{"compound": "TaWRu3Co3", "space_group": "P4mm", "system": "+1.5% biaxial strain in the (001) plane", "method": "revTPSS", "electronic DOS in a window of about ±0.2 eV centered on the Fermi energy [states/eV per atom]": 0.854, "energy relative to the unstrained structure [meV atom⁻¹]": 6.879, "average in-plane stress (tensile positive) [GPa]": 5.716}
{"compound": "HfZr5Au2Ag", "space_group": "Fmm2", "system": "+3% biaxial strain in the (001) plane", "method": "PBEsol", "electronic DOS in a window of about ±0.2 eV centered on the Fermi energy [states/eV per atom]": 0.657, "energy relative to the unstrained structure [meV atom⁻¹]": 9.952, "average in-plane stress (tensile positive) [GPa]": 2.739}
{"compound": "Rh3Ge", "space_group": "Pm-3m", "system": "on the lattice of Pd3Ge", "method": "WC", "electronic DOS in a window of about ±0.2 eV centered on the Fermi energy [states/eV per atom]": 1.370, "avg. Fermi velocity v_F [10⁵ m/s]": 2.199}
{"compound": "HfTaN2", "space_group": "P4/mmm", "method": "r2SCAN", "electronic DOS in a window of about ±0.2 eV centered on the Fermi energy [states/eV per atom]": 0.382, "avg. Fermi velocity v_F [10⁵ m/s]": 9.424}
{"compound": "Hf2TiMoSi4", "space_group": "Pmmm", "method": "TPSS", "electronic DOS in a window of about ±0.2 eV centered on the Fermi energy [states/eV per atom]": 0.586}
{"compound": "MgCu2ZnO4", "space_group": "Pmmm", "method": "LDA", "electronic DOS in a window of about ±0.2 eV centered on the Fermi energy [states/eV per atom]": 0.365}
{"compound": "PtSi4", "space_group": "P4/nbm", "method": "WC", "remark": "doubtful: the k-mesh, or the interpolation on it, may be too coarse", "electronic DOS in a window of about ±0.2 eV centered on the Fermi energy [states/eV per atom]": 0.290}
{"compound": "Sn2CGe", "space_group": "P-4m2", "system": "at 4 GPa", "method": "r2SCAN", "electronic DOS in a window of about ±0.2 eV centered on the Fermi energy [states/eV per atom]": 0.085}
{"compound": "TiCoSi", "space_group": "P-62m", "system": "-3% biaxial strain in the (0001) plane", "method": "PBEsol", "electronic DOS in a window of about ±0.2 eV centered on the Fermi energy [states/eV per atom]": 0.583, "energy relative to the unstrained structure [meV atom⁻¹]": 25.73, "average in-plane stress (tensile positive) [GPa]": -11.12}
{"compound": "TiMoN2", "space_group": "P4/mmm", "method": "LDA", "electronic DOS in a window of about ±0.2 eV centered on the Fermi energy [states/eV per atom]": 0.603, "avg. Fermi velocity v_F [10⁵ m/s]": 5.375}
{"compound": "Ti4Si3Ge", "space_group": "Cmmm", "system": "+1.2% shear strain between [010] and [001]", "method": "LDA", "electronic DOS in a window of about ±0.2 eV centered on the Fermi energy [states/eV per atom]": 0.566, "energy relative to the unstrained structure [meV atom⁻¹]": -0.065, "shear stress component [GPa]": -0.104}
{"compound": "Si4Ge3C", "space_group": "P-43m", "system": "+2% uniaxial strain along [111]", "method": "GFN1-xTB (tight binding)", "electronic DOS in a window of about ±0.2 eV centered on the Fermi energy [states/eV per atom]": 0.127, "energy relative to the unstrained structure [meV atom⁻¹]": 3.477, "applied uniaxial stress (σ > 0 for tension) [GPa]": 2.880}